Na₃K₂Cl₅ (space group I4/mmm, No. 139) by PET-OMAD-S (machine-learned potential) -> atomic volume 26 Å³ per atom
Ga₃AlSc₄In₂Y₂N₁₂ (space group C2, No. 5) by MACE-MPA-0 (machine-learned potential) -> Γ-point frequency of the computational cell's topmost phonon branch 589.1 1/cm, E_mix (ref. YInSc₂Al₂N₆ and YInSc₂Ga₂N₆, both C2) -4.593 meV per atom
fcc nickel, (001) face, 8.7 Å slab by GGA-PBE -> E_vac − E_F 4.9 eV [experiment: work function = 5.22 eV ((001) face)]
FeLiP (space group P4/nmm, No. 129), (100) face, 7.3 Å slab by r²SCAN+rVV10 (remark: doubtful) -> E_vac − E_F 4.4 eV